DFT results

| crystal | symmetry | functional | result |
|---|---|---|---|
| SrAlSi5O2N7 | P1 | DFT-r2SCAN | Al NQCC (absolute value) 2.64 MHz; highest-frequency Al NQR line 0.767 MHz |
| BiRhGeO6 | P-31c | DFT-r2SCAN | O NQCC (absolute value) 5.37 MHz; highest-frequency O NQR line 1.56 MHz |